Within HSE, CaAs2 in Cmcm (remark: doubtful: it includes the strain energy of another functional's geometry) is found to have a structural energy difference relative to the P21/m form of 72.18 meV/atom. Within r²SCAN, CaSnS2 (calcium tin sulfide) in P4/nmm, tetragonal (started as Pmn21) is found to have a structural energy difference relative to the P21/m form of 0.00 meV/atom. RbKAuAs in Amm2 was studied in r²SCAN, where its structural energy difference relative to the P21/m form equals 4.71 meV/atom.